Within rSCAN, Cd$_3$ZnTe$_2$S$_2$ [No. 25] (remark: doubtful: it includes the strain energy of another functional's geometry) is found to have a ΔH$_{mix}$ relative to Cd$_3$ZnS$_4$ (Pmm2) and Cd$_3$ZnTe$_4$ (Pmm2) of 41.86 meV/atom.